| Compound | Symmetry | System | lab value | Method | Result |
|---|---|---|---|---|---|
| orthorhombic Cu$_5$AlO$_3$S | Cmc2$_1$, #36 | NSP calculation | - | r²SCAN+rVV10 | volumetric mass density 5.52 g/cc; cohesive energy (E$_{coh}$) 4.59 eV/atom |
| trigonal Li$_2$Ti$_2$VN$_5$ | P-3m1, #164 | - | - | r²SCAN | volumetric mass density 4.03 g/cc; E$_{compound}$ − E$_{competing}$ phases 115 meV atom⁻¹; cohesive energy (E$_{coh}$) 5.37 eV/atom; density of states at the Fermi level 0.01 per eV per atom |
| trigonal Co$_2$IrSn | P3m1, #156 | - | - | r²SCAN | volumetric mass density 11.70 g/cc; E$_{compound}$ − E$_{competing}$ phases 48 meV atom⁻¹; cohesive energy (E$_{coh}$) 5.04 eV/atom; density of states at the Fermi level 0.64 per eV per atom |
| CaAg2VO4 | P-1 | no spin | - | r²SCAN+U | volumetric mass density 5.21 g/cc; density of states at the Fermi level 0.062 per eV per atom |
| cubic Ti$_6$MnGe | Pm-3, #200 | - | - | r²SCAN | volumetric mass density 5.32 g/cc; E$_{compound}$ − E$_{competing}$ phases 46 meV atom⁻¹; cohesive energy (E$_{coh}$) 4.64 eV/atom; density of states at the Fermi level 0.88 per eV per atom |
| triclinic Cu$_2$ZnO$_2$ | P1, #1 | - | - | r²SCAN | volumetric mass density 6.06 g/cc; E$_{compound}$ − E$_{competing}$ phases 145 meV atom⁻¹; cohesive energy (E$_{coh}$) 3.81 eV/atom |
| rhombohedral In$_3$N | R3m, #160 | - | - | r²SCAN | volumetric mass density 6.95 g/cc; cohesive energy (E$_{coh}$) 2.96 eV/atom; density of states at the Fermi level 0.30 per eV per atom |
| MoB | P-6m2 | - | MoB (phase not stated): density = 8.65 g/cm³ (293 K) | r²SCAN | volumetric mass density 7.81 g/cc; cohesive energy (E$_{coh}$) 5.82 eV/atom; density of states at the Fermi level 0.853 per eV per atom |
| Cd2O(OH)F | C2/m | - | - | r²SCAN+rVV10 | volumetric mass density 6.02 g/cc; E$_{compound}$ − E$_{competing}$ phases 86 meV atom⁻¹; cohesive energy (E$_{coh}$) 3.43 eV/atom |
| orthorhombic Si$_2$CO$_6$ | Ima2, #46 | - | - | r²SCAN+rVV10 | volumetric mass density 2.46 g/cc; E$_{compound}$ − E$_{competing}$ phases 14 meV atom⁻¹; cohesive energy (E$_{coh}$) 6.31 eV/atom |
| tetragonal Zn$_4$SbSe$_2$Br | I-42m, #121 | - | - | r²SCAN | volumetric mass density 5.08 g/cc; cohesive energy (E$_{coh}$) 2.45 eV/atom |
| tetragonal LiOH | P4/nmm, #129 | - | density = 1425 kg/m³ (solid near melting temperature) | SCAN | volumetric mass density 1.52 g/cc |